{"formula": "Mg3Cd", "sg": "P63/mmc", "expt.": "Debye temperature = 290 K", "xc": "PBEsol", "longitudinal sound velocity [km s⁻¹]": 4.51, "shear-wave speed [km s⁻¹]": 2.48, "Debye characteristic temperature [K]": 297}
{"formula": "hexagonal Sc3In", "sg": "P63/mmc", "expt.": "Debye temperature = 343 K (from elastic constants, sound velocity)", "xc": "LDA", "longitudinal sound velocity [km s⁻¹]": 5.11, "shear-wave speed [km s⁻¹]": 2.90, "Debye characteristic temperature [K]": 345}
{"formula": "ferroelectric LiTaO3", "sg": "R3c", "expt.": "longitudinal speed of sound = 6.16 km/s, transverse speed of sound = 3.6 km/s, Debye temperature = 527.6 K (trigonal, 298 K, from elastic constants, Hill average of single-crystal elastic constants)", "xc": "PBE+D3", "longitudinal sound velocity [km s⁻¹]": 5.78, "shear-wave speed [km s⁻¹]": 3.44, "Debye characteristic temperature [K]": 516}
{"formula": "antifluorite dimagnesium germanide", "expt.": "Debye temperature = 492 K (single crystal, from elastic constants)", "xc": "vdW-DF3-opt2", "longitudinal sound velocity [km s⁻¹]": 5.97, "shear-wave speed [km s⁻¹]": 3.77, "Debye characteristic temperature [K]": 443}
{"formula": "C15 ZrZn2", "sg": "Fd-3m", "expt.": "Debye temperature = 327 K (cubic Laves phase, MgCu2 type, polycrystal, calorimetric, at 0 K, zero field)", "xc": "PBE+D3", "longitudinal sound velocity [km s⁻¹]": 5.25, "shear-wave speed [km s⁻¹]": 3.03, "Debye characteristic temperature [K]": 396}
{"formula": "monoclinic CDP", "sg": "P21/m", "xc": "r2SCAN+D4", "longitudinal sound velocity [km s⁻¹]": 3.46, "shear-wave speed [km s⁻¹]": 1.83, "Debye characteristic temperature [K]": 240}
{"formula": "Cu3MgO6H6Cl2", "sg": "P-3m1", "xc": "PBEsol", "longitudinal sound velocity [km s⁻¹]": 4.99, "shear-wave speed [km s⁻¹]": 2.80, "Debye characteristic temperature [K]": 419}
{"formula": "CsCl-type TlBr", "sg": "Pm-3m", "expt.": "longitudinal speed of sound = 2.133 km/s (CsCl type, single crystal, 293 K, Hill average of single-crystal constants, ultrasonic pulse), transverse speed of sound = 1.096 km/s (CsCl type, single crystal, 298 K, Hill average of single-crystal constants, ultrasonic pulse), Debye temperature = 116 K (cubic, single crystal)", "xc": "optB86b-vdW", "longitudinal sound velocity [km s⁻¹]": 2.31, "shear-wave speed [km s⁻¹]": 1.22, "Debye characteristic temperature [K]": 129}
{"formula": "alpha-Bi2O3", "sg": "P21/c", "expt.": "Debye temperature = 316 K (α)", "xc": "PBEsol", "longitudinal sound velocity [km s⁻¹]": 3.38, "shear-wave speed [km s⁻¹]": 1.84, "Debye characteristic temperature [K]": 238}
{"formula": "C15 ZrV2", "sg": "Fd-3m", "expt.": "Debye temperature = 219 K (Laves phase, calorimetric)", "xc": "LDA", "longitudinal sound velocity [km s⁻¹]": 5.19, "shear-wave speed [km s⁻¹]": 1.60, "Debye characteristic temperature [K]": 218}